According to DFT-HSE06, a neutral vacant tin site (VSn) (site 2 of 3) in ordered Sn0.75Ge0.25O2 in #8 (36-atom cell) (remark: doubtful) has a calculated largest Eg near the Fermi energy of 1.242 eV.